a-InGaZnO4, O atom (neighbours Zn at 1.95 Å (which has 5 O), Ga at 2.06 Å (5 O), In at 2.10 Å (5 O), In at 2.21 Å (6 O); 2.57 Å from the defect) at an O vacancy with one H 2.9 Å away (charge 0; as H on metal; the missing O was bonded to 3 In and 1 Ga; the metals nearest to the vacant site are In at 1.8 Å, In at 2.2 Å, Ga at 2.2 Å, In at 3.4 Å and In at 3.6 Å)
functional: LAK on r2SCAN geometries
remark: a learned potential made the glass; it may ionize in a larger cell; this form is never the stable one in HSE06
local s spin magnetization inside the PAW sphere: 0.004 electrons
p component of the local spin magnetization in the PAW sphere: 0.049 electrons